Relaxed structures from a DFT study of Er on Zn's site in MgZnO2 (Pmc21)

They can include metastable forms and reference structures, such as a clean host or a free molecule. Learned potentials proposed many of the starting structures, and made any amorphous part.

A periodic cell (ErMg16O32Zn15, charge +1), relaxed in r2SCAN:
64
Lattice="-6.5291 5.614 5.1527 -6.5291 5.614 -5.1527 -6.5291 -5.614 5.1527" pbc="T T T"
Mg -6.585 4.597 -2.583
O -8.205 3.736 -1.969
O -4.899 3.802 -2
O -9.816 6.524 -1.968
Mg -9.785 0.936 -0.095
Zn -11.428 3.767 -0.052
Mg -6.539 0.981 0.019
Mg -3.258 0.982 0.018
Zn -8.19 3.733 0.013
Zn -4.899 3.741 -0.01
Mg -13.04 6.58 -0.003
Mg -9.815 6.58 -0.004
Zn -11.428 9.36 0.021
O -11.427 1.84 0.549
O -8.203 1.847 0.595
O -4.899 1.864 0.592
O -6.543 4.645 0.621
O -13.041 4.703 0.609
O -9.816 4.703 0.61
O -11.427 7.483 0.612
O -13.064 10.328 0.599
Mg -9.741 -1.017 2.57
Mg -6.525 -0.951 2.578
Mg -3.271 -0.951 2.579
Zn -14.749 1.864 2.575
Zn -8.105 1.863 2.575
Zn -4.898 1.871 2.573
Mg -16.325 4.606 2.58
Mg -6.529 4.606 2.58
Mg -13.089 4.764 2.576
Mg -9.766 4.763 2.577
Zn -14.7 7.496 2.571
Zn -11.427 7.514 2.594
Er -11.427 1.885 2.68
O -4.898 -1.895 3.119
O -16.342 6.507 3.091
O -8.12 -1.878 3.182
O -13.164 0.842 3.241
O -9.689 0.841 3.241
O -6.509 0.91 3.185
O -14.658 3.747 3.158
O -8.197 3.747 3.158
O -4.898 3.739 3.189
O -11.428 3.922 3.191
O -13.071 6.596 3.206
O -9.784 6.596 3.206
Mg -6.54 -4.679 5.059
Zn -14.689 3.748 5.15
Zn -8.167 3.748 5.149
Zn -8.137 -1.881 5.165
Mg -13.128 0.895 5.229
Mg -9.727 0.895 5.231
Zn -11.428 3.821 5.209
O -11.428 1.851 5.561
O -8.123 -3.768 5.748
O -14.72 1.871 5.743
O -8.135 1.871 5.744
O -9.783 -0.968 5.774
O -16.322 4.714 5.752
O -13.076 4.718 5.764
O -9.78 4.718 5.764
Zn -11.428 1.858 7.632
Zn -14.684 1.881 7.723
O -13.042 0.893 8.245

A periodic cell (ErMg40O80Zn39, charge +1), relaxed in r2SCAN with forces of up to 0.30 eV/Å left:
160
Lattice="13.0582 0 0 6.5291 5.614 -10.3053 6.5291 11.228 5.1527" pbc="T T T"
Mg 6.482 4.587 -7.734
Mg 9.838 4.589 -7.735
Mg 13.066 4.651 -7.74
Mg 16.313 4.651 -7.739
Zn 11.498 7.49 -7.738
Zn 14.691 7.494 -7.735
Zn 17.881 7.49 -7.735
Mg 13.056 10.28 -7.739
Mg 16.322 10.282 -7.736
Mg 9.828 10.38 -7.726
Mg 19.549 10.382 -7.724
Er 8.161 7.486 -7.596
O 11.404 9.369 -7.155
O 14.689 9.374 -7.151
O 17.973 9.37 -7.153
O 6.414 6.457 -7.07
O 9.906 6.458 -7.07
O 13.081 6.522 -7.124
O 16.299 6.52 -7.121
O 21.218 9.536 -7.112
O 13.058 12.149 -7.137
O 16.32 12.152 -7.138
O 19.57 12.221 -7.118
O 22.869 12.219 -7.119
Zn 4.878 3.724 -5.154
Zn 11.447 3.727 -5.156
Zn 14.694 3.749 -5.166
Mg 13.074 6.567 -5.153
Mg 16.306 6.568 -5.15
Zn 11.435 9.362 -5.153
Zn 14.687 9.364 -5.154
Zn 17.94 9.365 -5.151
Mg 13.063 12.195 -5.163
Mg 16.316 12.196 -5.163
Zn 14.684 14.981 -5.167
Zn 17.947 14.984 -5.168
Zn 21.214 14.988 -5.158
Zn 24.479 14.983 -5.168
Zn 8.159 3.73 -5.15
Mg 6.458 6.514 -5.078
Mg 9.862 6.513 -5.078
Zn 8.158 9.449 -5.083
Mg 19.577 12.223 -5.147
Mg 22.86 12.22 -5.147
O 8.16 7.472 -4.751
O 13.062 4.698 -4.553
O 16.322 4.698 -4.551
O 11.454 7.486 -4.557
O 14.69 7.485 -4.563
O 17.927 7.488 -4.558
O 9.814 10.336 -4.553
O 13.058 10.321 -4.56
O 16.317 10.323 -4.56
O 19.562 10.339 -4.553
O 11.439 13.107 -4.569
O 14.689 13.105 -4.566
O 17.939 13.108 -4.567
O 21.22 13.105 -4.566
O 19.577 15.935 -4.558
O 22.853 15.936 -4.557
O 6.52 4.652 -4.529
O 9.802 4.65 -4.531
O 13.058 15.938 -4.545
O 16.313 15.94 -4.546
Zn 8.158 7.469 -2.66
Zn 4.904 1.867 -2.595
Zn 8.165 1.863 -2.578
Zn 11.43 1.869 -2.595
Zn 14.693 1.867 -2.611
Mg 6.525 4.627 -2.563
Mg 9.798 4.628 -2.564
Mg 13.06 4.655 -2.587
Mg 16.32 4.656 -2.584
Zn 11.448 7.489 -2.567
Zn 14.687 7.489 -2.576
Zn 17.932 7.489 -2.569
Mg 9.805 10.269 -2.579
Mg 13.066 10.277 -2.587
Mg 16.315 10.277 -2.586
Mg 19.576 10.272 -2.579
Zn 11.421 13.069 -2.581
Zn 14.694 13.101 -2.576
Zn 17.964 13.073 -2.579
Zn 21.224 13.097 -2.574
O 8.161 9.339 -2.058
O 4.883 3.744 -1.983
O 8.162 3.743 -1.981
O 11.44 3.745 -1.982
O 14.69 3.743 -1.998
O 6.536 6.528 -2.035
O 9.784 6.529 -2.035
O 13.064 6.521 -1.971
O 16.315 6.523 -1.972
O 11.436 9.368 -1.999
O 14.69 9.367 -1.992
O 17.946 9.369 -2
O 9.789 12.132 -1.981
O 13.065 12.146 -1.979
O 16.32 12.146 -1.978
O 19.596 12.135 -1.983
O 11.39 14.945 -1.985
O 17.988 14.948 -1.986
O 14.689 15.002 -1.991
O 21.219 14.977 -1.996
Mg 3.281 0.939 -0.064
Mg 13.041 0.938 -0.062
Zn 8.165 9.338 -0.051
Mg 6.528 0.964 -0.007
Mg 9.795 0.964 -0.006
Zn 4.892 3.749 0.001
Zn 11.434 3.748 0.003
Zn 8.165 3.75 0.004
Zn 14.688 3.778 -0.036
Mg 6.533 6.569 -0.044
Mg 9.792 6.569 -0.044
Mg 13.062 6.579 -0.005
Mg 16.321 6.58 -0.005
Zn 11.434 9.362 -0.01
Zn 14.695 9.363 -0.001
Zn 17.954 9.364 -0.011
Mg 9.793 12.176 -0.013
Mg 13.062 12.178 -0.008
Mg 16.324 12.18 -0.006
Mg 19.594 12.178 -0.014
O 1.632 1.85 0.578
O 4.88 1.86 0.588
O 8.161 1.867 0.585
O 11.443 1.859 0.591
O 3.255 4.7 0.613
O 6.524 4.704 0.59
O 9.803 4.705 0.592
O 13.067 4.701 0.616
O 8.162 7.466 0.556
O 11.418 7.471 0.563
O 14.691 7.479 0.59
O 17.965 7.473 0.563
O 9.783 10.296 0.565
O 13.059 10.308 0.599
O 16.328 10.31 0.599
O 19.603 10.298 0.565
O 11.425 13.072 0.577
O 14.693 13.078 0.585
O 17.962 13.075 0.577
O 21.223 13.092 0.562
Mg 6.54 10.269 2.537
Mg 9.782 10.268 2.536
Zn 4.923 7.516 2.554
Zn 8.158 7.482 2.551
Zn 11.401 7.515 2.555
Zn 14.692 7.521 2.579
Mg 13.054 10.284 2.57
Mg 16.327 10.286 2.57
O 8.16 9.364 3.149
O 11.413 9.39 3.15
O 17.967 9.39 3.15
O 9.791 12.139 3.139
O 19.596 12.139 3.14
O 14.691 9.397 3.162
O 13.056 12.153 3.178
O 16.332 12.155 3.178

A periodic cell (ErMg16O32Zn15, charge +1), relaxed in HSE06:
64
Lattice="-6.5291 5.614 5.1527 -6.5291 5.614 -5.1527 -6.5291 -5.614 5.1527" pbc="T T T"
Mg -6.585 4.596 -2.584
O -8.203 3.733 -1.969
O -4.899 3.798 -1.999
O -9.821 6.528 -1.966
Mg -9.782 0.933 -0.09
Zn -11.428 3.772 -0.061
Mg -6.539 0.978 0.015
Mg -3.258 0.978 0.015
Zn -8.186 3.731 0.011
Zn -4.899 3.74 -0.01
Mg -13.041 6.578 0.001
Mg -9.814 6.579 0
Zn -11.427 9.357 0.018
O -11.427 1.847 0.537
O -8.199 1.849 0.597
O -4.899 1.866 0.592
O -6.542 4.645 0.62
O -13.041 4.697 0.604
O -9.814 4.697 0.604
O -11.428 7.485 0.614
O -13.063 10.321 0.596
Mg -9.741 -1.018 2.568
Mg -6.528 -0.947 2.579
Mg -3.269 -0.947 2.579
Zn -14.758 1.864 2.574
Zn -8.097 1.864 2.574
Zn -4.898 1.874 2.571
Mg -16.326 4.615 2.581
Mg -6.529 4.615 2.581
Mg -13.091 4.761 2.574
Mg -9.764 4.762 2.574
Zn -14.698 7.496 2.571
Zn -11.427 7.512 2.594
Er -11.428 1.88 2.686
O -4.899 -1.891 3.114
O -16.34 6.515 3.095
O -8.123 -1.881 3.183
O -13.179 0.839 3.241
O -9.676 0.839 3.242
O -6.505 0.914 3.186
O -14.661 3.744 3.159
O -8.194 3.744 3.159
O -4.899 3.739 3.187
O -11.427 3.924 3.198
O -13.072 6.594 3.201
O -9.783 6.595 3.201
Mg -6.544 -4.681 5.063
Zn -14.688 3.745 5.149
Zn -8.167 3.745 5.148
Zn -8.14 -1.883 5.164
Mg -13.129 0.896 5.231
Mg -9.726 0.895 5.231
Zn -11.428 3.828 5.215
O -11.427 1.856 5.564
O -8.127 -3.765 5.75
O -14.719 1.873 5.747
O -8.136 1.873 5.747
O -16.321 4.707 5.749
O -9.784 -0.969 5.773
O -13.077 4.714 5.765
O -9.778 4.714 5.764
Zn -11.428 1.861 7.642
Zn -14.685 1.882 7.724
O -13.044 0.901 8.248

A periodic cell (ErMg16O32Zn15, net moment 1 μB), relaxed in HSE06:
64
Lattice="-6.5291 5.614 5.1527 -6.5291 5.614 -5.1527 -6.5291 -5.614 5.1527" pbc="T T T"
Mg -6.584 4.594 -2.585
O -8.202 3.733 -1.971
O -4.898 3.796 -2
O -9.821 6.525 -1.965
Mg -9.784 0.932 -0.086
Zn -11.427 3.771 -0.056
Mg -6.539 0.978 0.014
Mg -3.258 0.978 0.014
Zn -8.188 3.733 0.011
Zn -4.898 3.744 -0.01
Mg -13.04 6.579 0
Mg -9.815 6.579 -0.001
Zn -11.427 9.361 0.016
O -11.427 1.844 0.55
O -8.199 1.849 0.593
O -4.899 1.867 0.588
O -6.543 4.647 0.623
O -13.042 4.703 0.606
O -9.813 4.703 0.606
O -11.427 7.487 0.609
O -13.063 10.323 0.599
Mg -9.742 -1.02 2.568
Mg -6.527 -0.949 2.581
Mg -3.27 -0.949 2.581
Zn -14.758 1.862 2.571
Zn -8.098 1.862 2.571
Zn -4.899 1.87 2.569
Mg -16.326 4.615 2.582
Mg -6.529 4.615 2.582
Mg -13.093 4.762 2.573
Mg -9.762 4.762 2.573
Zn -14.701 7.493 2.571
Zn -11.428 7.51 2.592
Er -11.428 1.88 2.701
O -4.899 -1.893 3.116
O -16.342 6.512 3.1
O -8.124 -1.881 3.181
O -13.18 0.834 3.242
O -9.676 0.834 3.242
O -6.506 0.911 3.187
O -14.661 3.744 3.157
O -8.194 3.744 3.157
O -4.899 3.736 3.184
O -11.428 3.928 3.196
O -13.071 6.593 3.202
O -9.784 6.593 3.202
Mg -6.541 -4.682 5.067
Zn -14.687 3.749 5.148
Zn -8.168 3.749 5.148
Zn -8.138 -1.881 5.164
Mg -13.131 0.894 5.231
Mg -9.724 0.894 5.231
Zn -11.427 3.832 5.217
O -11.427 1.854 5.546
O -8.128 -3.765 5.745
O -14.719 1.874 5.744
O -8.136 1.874 5.744
O -9.783 -0.967 5.775
O -16.321 4.709 5.752
O -13.077 4.72 5.769
O -9.778 4.72 5.768
Zn -11.428 1.858 7.634
Zn -14.683 1.879 7.724
O -13.042 0.898 8.253

A periodic cell (ErMg16O32Zn15, charge +1), relaxed in DD-RSH-CAM with forces of up to 0.15 eV/Å left:
64
Lattice="-6.5291 5.614 5.1527 -6.5291 5.614 -5.1527 -6.5291 -5.614 5.1527" pbc="T T T"
Mg -6.585 4.6 -2.583
Mg -9.795 4.673 -2.573
O -8.201 3.737 -1.975
O -4.899 3.799 -2.002
O -9.824 6.527 -1.961
Mg -9.777 0.927 -0.083
Zn -11.428 3.777 -0.066
Mg -6.537 0.969 0.01
Mg -3.26 0.969 0.01
Zn -8.183 3.733 0.01
Zn -4.899 3.741 -0.007
Mg -13.041 6.572 0.002
Mg -9.814 6.572 0.002
Zn -11.427 9.356 0.014
O -11.428 1.845 0.528
O -8.192 1.846 0.592
O -4.899 1.86 0.586
O -13.043 4.697 0.608
O -9.812 4.697 0.608
O -6.541 4.653 0.623
O -11.428 7.48 0.608
O -13.062 10.32 0.602
Mg -9.741 -1.014 2.57
Mg -6.531 -0.941 2.579
Zn -14.765 1.862 2.574
Zn -8.09 1.862 2.574
Zn -4.899 1.872 2.571
Mg -6.528 4.629 2.579
Mg -13.091 4.759 2.573
Mg -9.764 4.76 2.573
Zn -14.696 7.495 2.572
Zn -11.427 7.507 2.592
Er -11.428 1.88 2.683
O -4.898 -1.881 3.107
O -16.337 6.518 3.107
O -8.126 -1.877 3.178
O -13.182 0.838 3.241
O -9.674 0.839 3.241
O -6.502 0.913 3.192
O -14.667 3.749 3.155
O -8.189 3.749 3.155
O -4.899 3.746 3.177
O -11.427 3.922 3.201
O -13.071 6.586 3.2
O -9.784 6.586 3.201
Mg -6.549 -4.687 5.07
Zn -14.689 3.745 5.149
Zn -8.166 3.745 5.149
Zn -8.143 -1.881 5.163
Mg -13.131 0.895 5.225
Mg -9.724 0.895 5.225
Zn -11.428 3.831 5.22
O -11.428 1.852 5.568
O -8.134 -3.768 5.745
O -14.718 1.867 5.745
O -8.137 1.867 5.745
O -9.785 -0.961 5.775
O -16.322 4.707 5.755
O -13.078 4.714 5.77
O -9.778 4.714 5.77
Mg -9.798 -0.986 7.732
Zn -14.688 1.881 7.725
Zn -11.427 1.86 7.654
O -13.047 0.904 8.26

A periodic cell (ErMg16O32Zn15, net moment 1 μB), relaxed in DD-RSH-CAM with forces of up to 0.13 eV/Å left:
64
Lattice="-6.5291 5.614 5.1527 -6.5291 5.614 -5.1527 -6.5291 -5.614 5.1527" pbc="T T T"
Mg -6.584 4.599 -2.583
Mg -9.796 4.672 -2.572
O -8.2 3.738 -1.977
O -4.898 3.796 -2.003
O -9.823 6.525 -1.96
Mg -9.779 0.926 -0.079
Zn -11.427 3.776 -0.061
Mg -6.537 0.969 0.008
Mg -3.26 0.969 0.009
Zn -8.184 3.734 0.011
Zn -4.899 3.744 -0.006
Mg -13.041 6.573 0.001
Mg -9.814 6.573 0.001
Zn -11.427 9.36 0.012
O -11.427 1.844 0.54
O -8.191 1.846 0.588
O -4.899 1.861 0.582
O -13.044 4.702 0.608
O -9.811 4.702 0.608
O -6.542 4.655 0.625
O -11.427 7.481 0.604
O -13.062 10.321 0.605
Mg -9.742 -1.015 2.569
Mg -6.53 -0.942 2.581
Zn -14.764 1.861 2.571
Zn -8.091 1.861 2.571
Zn -4.899 1.87 2.569
Mg -6.528 4.629 2.58
Mg -13.092 4.76 2.571
Mg -9.763 4.76 2.571
Zn -14.699 7.492 2.573
Zn -11.428 7.505 2.59
Er -11.428 1.881 2.696
O -4.898 -1.881 3.108
O -16.338 6.516 3.112
O -8.126 -1.876 3.176
O -13.182 0.834 3.241
O -9.674 0.834 3.241
O -6.503 0.911 3.193
O -14.667 3.749 3.153
O -8.189 3.748 3.153
O -4.899 3.743 3.175
O -11.427 3.926 3.198
O -13.07 6.584 3.201
O -9.785 6.585 3.201
Mg -6.547 -4.688 5.074
Zn -14.687 3.748 5.149
Zn -8.168 3.748 5.149
Zn -8.141 -1.88 5.163
Mg -13.132 0.893 5.225
Mg -9.723 0.893 5.225
Zn -11.428 3.834 5.221
O -11.427 1.851 5.552
O -8.135 -3.768 5.741
O -14.718 1.867 5.743
O -8.137 1.867 5.742
O -9.783 -0.96 5.778
O -16.322 4.708 5.757
O -13.078 4.72 5.773
O -9.777 4.72 5.773
Zn -11.428 1.858 7.649
Mg -9.799 -0.985 7.733
Zn -14.685 1.878 7.725
O -13.046 0.902 8.265
